* Ta-Co-Al compound TaCo4Al5 [P4/mmm], (101) facet, 8.3 Å slab: r2SCAN surface energy per unit area 3.0 J/m^2